Computed values

We ran r²SCAN+D3(BJ) on ZrSn<sub>3</sub>S<sub>8</sub> (space group C2/m) and found that its hole mass (harmonic mean over directions) is 0.741 m_e.
We ran HSE06@PBE on I substituting for Se in pyrite-type CdSe2 (space group Pa-3) (1 in 16) and found that its calculated widest gap near the Fermi level is 0.909 eV, its calculated gap between filled and empty levels is 0.909 eV, its net spin moment of the cell is 1 μB and its largest spin moment on one atom is 0.261 μB.
When Sn3SiGeC3 (space group P3m1) is calculated with rev-vdW-DF2, the volume is 17.2 Å³ per atom.
We ran PET-OMAD-S (machine-learned potential) on the (110) surface of chalcopyrite CuGaTe2 (space group I-42d) (4.3 Å film) and found that its surface energy is 0.34 J/m².